Simulation summary

formula	symmetry	case	functional	surface formation energy [J/m2]
bismuth antimonide	R3m	(112̄0) surface plane, t_film = 11.2 Å	DFT (PBE)	0.38